We ran DFT (r2SCAN) on La3Au2 (P4/mbm) and found that its DOS near EF (about ±0.2 eV) is 1.070 states/eV per atom and its energy relative to the I4/mmm phase is -35.67 meV atom⁻¹. We ran DFT (r2SCAN) on NbZrSe2Te2 (P-3m1, No. 164) (lattice fixed to that of ZrTiSe2Te2) and found that its DOS near EF (about ±0.2 eV) is 0.589 states/eV per atom. We ran DFT (r2SCAN) on InAlSr6O2 (Fm-3m, No. 225) and found that its DOS near EF (about ±0.2 eV) is 0.867 states/eV per atom. When Rh3NbB (Pm-3m, No. 221) is calculated with DFT-LDA, the DOS near EF (about ±0.2 eV) is 1.326 states/eV per atom. When Zn7W (I4/mmm, No. 139) (lattice fixed to that of WNi7) is calculated with DFT (PBEsol), the DOS near EF (about ±0.2 eV) is 0.189 states/eV per atom. When RuAc2NaSe6 (Fm-3m, No. 225) is calculated with hybrid DFT (HSE06) (remark: not the ground state; doubtful), the DOS near EF (about ±0.2 eV) is 0.347 states/eV per atom and the degree of spin polarisation around EF is -88.22 %. We ran HSE12s on TaNiB (Cmcm) (at 8 GPa) and found that its DOS near EF (about ±0.2 eV) is 0.229 states/eV per atom. We ran DFT (r2SCAN) on TiHfP (P-62m, No. 189) and found that its DOS near EF (about ±0.2 eV) is 0.842 states/eV per atom.